Task: estimate the rev-vdW-DF2 result for ordered Mg0.5Zn1.5La in P4/mmm (sheared by +3% between the [110] and [001] axes).
Answer: density of states within about 0.2 eV of the Fermi energy 0.785 states/eV per atom